Simulation summary

C on O's site in HfZrO4 (space group Pc) (polar orthorhombic phase, Hf and Zr in alternate (001) planes, charge +3, at a 4-fold site of O, C1 symmetry) was studied in RPBE at r²SCAN's lattice, where its ⟨d(C–O)⟩ over 2 O neighbors of the defect C equals 1.400 Å. A C atom occupying an O lattice site complexed with an Y atom occupying a Hf lattice site (CO–YHf) in hafnium oxide (HfO2) (space group Pca21, No. 29) (net charge +1, oxygen site of coordination number 3, defect symmetry C1) was studied in HSE06 at r²SCAN's lattice, where its ⟨d(C–O)⟩ over 2 O neighbors of the defect C equals 1.496 Å.